First-principles data

According to rev-vdW-DF2, Al(C2H5)2Cl(ads) → Al(C2H5)2(ads) + Cl(ads) on RhAl(110) with mixed Al/Rh termination has a stretched Al-Cl bond length in the TS geometry (bond breaking) of 2.63 angstrom, a modulus of the imaginary harmonic frequency of the transition structure on a rigid slab of 46 cm^-1, a net QTAIM charge on the adsorbate in the transition state of -0.03 e and a ZPE correction to the forward barrier of -0.04 eV.